First-principles data

compound	system	theory	remark	ω$_{max}$ of the defect (harmonic, host fixed) [cm⁻¹]	net charge on that Cl (Bader partitioning) [e]
Cl_O defect in melt-quenched amorphous InGaZnO$_4$ (quench rate: 270 K/ps)	charge +1, as a chloride ion, with Cl bonded to Ga at 2.25 Å, Zn at 2.42 Å, Zn at 2.77 Å	r²SCAN	a learned potential made the glass	293	-0.64